Compound, Case, Method, Remark, "Relaxation volume ΔV_rel of the +1 charge state, Fermi energy at the valence band edge [Å³]", Defect relaxation volume in charge state +1 at EF = E_CBM [Å³], Change in formation energy per unit tensile biaxial strain in the (001) plane for charge state +1 with the Fermi level at the valence band maximum [meV/%], "Rate of change of the formation energy with uniaxial-stress tensile strain along [100], q = +1, Fermi energy at the valence band edge, lowest value over orientations [meV/%]", "max. dE_f/dε over orientations (uniaxial stress ∥ [100], tensile ε > 0, q = +1, EF = E_VBM) [meV/%]"
zinc oxide (ZnO), "Al dopant on a Zn site adjacent to an Ag dopant on a Zn site, most stable configuration of each charge state", DD-r2SCAN, not checked against measurements, 3.9, 6.4, -116, -55, -13